Crystal & Symmetry & Case & experiment & Functional & Remark & Result \\
\hline
molybdenum monoboride (MoB) & C2/c, No. 15 & tungsten atom occupying a molybdenum lattice site (W$_{Mo}$), site fraction 1/14 & - & DFT-PBEsol & - & density of states within about 0.4 eV of the Fermi level 0.429 states/eV per atom \\
wurtzite gallium arsenide & - & (11$\bar{2}$0) face, 8.1 Å thin film & GaAs (F-43m): electron affinity 4.07 eV (300 K) & DFT-r2SCAN & - & electron affinity 3.71 eV \\
cesium tetrachloropalladate(II) (Cs$_{2}$PdCl$_{4}$) & P4/mmm, No. 123 & neutral cesium vacancy (V$_{Cs}$), 28-atom host supercell, chemical potentials taken from the elemental phases & - & DFT-PBEsol & - & formation energy 4.68 eV \\
ordered Hf$_{0.5}$Ti$_{0.5}$O$_{2}$ & P2$_{1}$/m, No. 11 & neutral hafnium-on-titanium antisite defect (Hf$_{Ti}$), cell size N$_{atoms}$ = 24 & - & DFT-PBEsol & - & mean outward shift of the defect site's first shell of neighbours 0.085 Å; largest shift of a host atom 0.451 Å \\
ordered Na$_{0.5}$Li$_{0.5}$NbO$_{3}$ & R3, No. 146 & - & - & GW (G0W0 from PBE) & - & calculated band gap 4.62 eV \\
α-sodium cobalt oxide & - & (11$\bar{2}$0) face, 5.9 Å thin film & - & PW91 & - & electron affinity 3.40 eV \\
Al2InGa3As2N4 & P1 & - & - & DFT-PBE & - & mean electron effective mass 0.13 electron masses \\
BaPbSn$_{2}$O$_{6}$ & Pmm2, No. 25 & - & - & LAK & doubtful & hole mass (harmonic mean over directions) 1.296 m_e \\